Simulation summary

| crystal | functional | remark | migration barrier of the pair of substitutional Hf and a vacancy on Ir sites [eV] |
|---|---|---|---|
| Hf diffusion in the fcc Ir matrix, away from grain boundaries | r²SCAN | this method missed its lab check | 2.68 |